Calculated properties

Formula  Symmetry  Theory  Remark  Mixing energy relative to Sc₄Ir₂CoNi and Al₄Ir₂CoNi in the R3̄m structure [meV per atom]
monoclinic NiCoIr₂Al₃Sc  Cm, monoclinic  SevenNet-0 (machine-learned potential)  doubtful  -30.85